Calculated properties

amorphous InGaZnO4 (cooled at 270 K/ps), O atom (bonded to 1 In and 3 Ga; to 1 In and 2 Ga without the defect; 3.15 Å from the defect) at an O vacancy (charge +2; the missing O was bonded to 1 In, 2 Ga and 1 Zn; nearest metals Ga at 2.1 Å, In at 2.2 Å, Ga at 2.3 Å, Zn at 2.4 Å and Ga at 3.6 Å) / r²SCAN (remark: such values missed their lab check; a learned potential made the glass; the sign means little, as η is near 1) / C_Q(¹⁷O) -2.56 MHz / quadrupolar asymmetry parameter ηQ 0.91